Calculated properties

Task: estimate the HSE06 ΔSCF on r2SCAN geometries result for an antimony atom occupying a gallium lattice site (Sb_Ga) in zinc-blende gallium(III) arsenide (#216) (charge 0, atom: Sb with 4 As at 2.69 to 2.74 Å, part of the defect) (remark: such values missed their lab check, which had only other elements; one k-point can split like atoms by about 0.3 eV).
Answer: Sb 3d BE shift referenced to the antimony-on-gallium defect with charge +2 -1.64 eV

Task: estimate the HSE06 ΔSCF on r2SCAN geometries result for the antimony–vacancy pair (E center) (Vac_Si–Sb_Si) in silicon-I (charge -1, atom: Sb with 6 Si at 2.82 to 2.83 Å, part of the defect) (remark: such values missed their lab check, which had only other elements; the ground state's spin is unsure; one k-point can split like atoms by about 0.3 eV).
Answer: Sb 3d BE shift referenced to the antimony-on-silicon defect with charge +1 -0.77 eV

Q: What does HSE06 ΔSCF on r2SCAN geometries give for a complex of an antimony atom occupying a tin lattice site and a nitrogen atom occupying an oxygen lattice site (Sb_Sn–N_O) in rutile stannic oxide (#136) (charge 0, atom: Sb with 1 N at 1.96 Å and 5 O at 2.03 Å, part of the defect) (remark: such values missed their lab check, which had only other elements)?
A: The Sb 3d BE shift referenced to the antimony-on-tin defect with charge +1 is -0.87 eV.